First-principles data

| Compound | Space group | System | Theory | Remark | Result |
|---|---|---|---|---|---|
| Ba2ErCl7 | P21/c, No. 14 | - | r2SCAN+rVV10 | 4f moments left out | magnetization M 0.0 μB per atom |
| Be2GeN2 | Cmc21, No. 36 | - | r2SCAN | - | mean atomic volume 11 Å3/atom |
| (001) NbMo2C2 surface | Cmcm, No. 63 | - | PBEsol | perhaps lowered by a distortion | surface energy per unit area 2.4 J m⁻² |
| YRuBeB | Pna21, No. 33 | - | r2SCAN | - | incompressibility 154 GPa |
| RbGe | P-43n, No. 218 | - | r2SCAN+rVV10 | - | incompressibility 17 GPa |
| Mo4Te5Se3 | Pm, No. 6 | - | HSE06 | - | calculated energy band gap 0.0 eV |
| SnF3 | R-3, No. 148 | - | DD-RSH-CAM with spin-orbit coupling | - | calculated energy band gap 6.5 eV |
| CdGe7Te8 | R3m, No. 160 | temperature: 600, bands: hse06, carriers: holes, doping: 19 | strained cells' stresses (r2SCAN+rVV10) | - | P-wave modulus (AMSET input) 67 GPa |
| Tl2Hg3Cd3Sn2As2Se12 | C2 | - | r2SCAN+rVV10 | - | mass density 6.49 g/cm³; crystal binding energy relative to isolated atoms 2.75 eV/atom |
| Zr2S | P63/mmc, No. 194 | - | r2SCAN | - | heat of formation -1.2 eV/atom |
| Si3Se5S | P42/m, No. 84 | - | r2SCAN | - | incompressibility 8 GPa |
| AgInTeSe | I212121, No. 24 | temperature: 300 | Boltzmann equation in PET-MAD, on a structure that the potential relaxed and DFT didn't | - | orientationally averaged κph at room temperature from the BTE with MLIP force constants 0.96 W m⁻¹ K⁻¹; phonon thermal conductivity in the direction of highest conductivity at room temperature from Boltzmann transport calculations with an ML potential 1.01 W m⁻¹ K⁻¹; phonon thermal conductivity κph in the direction where it is lowest, from the Boltzmann equation with an ML potential at room temperature 0.92 W m⁻¹ K⁻¹; anisotropy factor κ_lat(max)/κ_lat(min) at room temperature from the BTE with MLIP force constants 1.10; MLIP-BTE average κ_lat at room temperature with no isotope scattering 0.96 W m⁻¹ K⁻¹; mean ratio of phonon linewidth to phonon frequency at room temperature from the Boltzmann equation with MLIP force constants 5.82 % |
| Ba3GaN3 | P21/c, No. 14 | temperature: 900, bands: hse06, carriers: electrons, doping: 19 | strained cells' stresses (r2SCAN) | - | P-wave modulus (AMSET input) 84 GPa |
| Ti3CN2 | C2/m, No. 12 | - | r2SCAN | - | heat of formation -1.7 eV/atom |
| Ag3Hg2In | P2/c, No. 13 | - | r2SCAN | - | mass density 11.77 g/cm³; ΔE vs. competing phases 54 meV/atom; crystal binding energy relative to isolated atoms 1.97 eV/atom; D(EF) 0.28 per eV per atom |
| La2ZrTiO4N2 | P21 | - | r2SCAN | - | mass density 6.33 g/cm³; crystal binding energy relative to isolated atoms 6.90 eV/atom |